With GGA-PBEsol, we obtain for Zr2PdGa (space group P4/mmm) a bulk modulus of 131 GPa. Calculations on Mg5Sc4 (space group I4/mmm, #139) with HSE yield a bulk modulus of 47 GPa. With GGA-PBEsol, we obtain for Cs2PdH2 (space group I4/mmm, #139) a bulk modulus of 15 GPa. Calculations on Fe8Co2Pd4CuNi (space group I4/mmm, #139) with EAM (force field) yield a bulk modulus of 150 GPa.